{"compound": "alpha-quartz SiO2", "space_group": "P3221", "system": "Ga on Si's site next to interstitial H, net spin 0 μB at charge 0 and 1 μB at charge -1", "method": "r²SCAN", "remark": "it has rearranged away from the named sites; one charge is never the lowest (negative U); one vibration describes it poorly; such values missed their lab check", "SHR in charge state 0, from the geometry of charge state -1": 73, "effective phonon frequency ħΩ for charge state 0 in the 0/-1 configuration coordinate diagram [meV]": 33, "effective phonon frequency ħΩ for charge state -1 in the 0/-1 configuration coordinate diagram [meV]": 31, "free-to-bound emission linewidth at 0 K (hole capture in charge state -1) [eV]": 0.59}
{"compound": "surface reaction SiCl₂I₂* → SiClI₂* + Cl* on the Si-terminated MnP-type RhSi(011) surface (axes b < a < c)", "method": "rev-vdW-DF2", "remark": "this method missed its lab check; a reactant or product has no intact minimum; further bonds break past the saddle", "forward activation barrier from the adsorbed reactant [eV]": 0.25, "transition-state energy referenced to the vapour-phase reactant [eV]": -0.63}